We ran rev-vdW-DF2 on the reaction RhCp(CO)* → Rh(CO)* + (Cp)* on Rh(111) (remark: DFT didn't follow the whole path) and found that its length of the breaking Rh-C bond in the transition state is 2.14 angstrom, its abs(ν_imag) at the TS, rigid slab is 71 cm⁻¹, its total net Bader charge of the adsorbed species in the TS geometry is -0.09 e and its ZPE(TS) − ZPE(reactant state) is 0.00 eV.
We ran rev-vdW-DF2 on the formation of CH3CH(CH3)CH3* and Rh(CO)2* from Rh(CH3CH(CH2)CH3)(CO)2* and H* on the Al/Rh-terminated (110) facet of RhAl and found that its length of the breaking Rh-C bond in the transition state is 2.21 angstrom, its r(C···H) of the newly forming bond in the transition structure is 2.00 angstrom, its abs(ν_imag) at the TS, rigid slab is 189 cm⁻¹, its total net Bader charge of the adsorbed species in the TS geometry is -0.94 e and its ZPE(TS) − ZPE(reactant state) is 0.03 eV.
We ran rev-vdW-DF2 on the reaction Rh(CO)* → Rh* + CO* on Si-terminated MnP-type RhSi(011) (axes b < a < c) and found that its length of the breaking Rh-C bond in the transition state is 2.69 angstrom, its abs(ν_imag) at the TS, rigid slab is 41 cm⁻¹, its total net Bader charge of the adsorbed species in the TS geometry is -0.64 e and its ZPE(TS) − ZPE(reactant state) is -0.02 eV.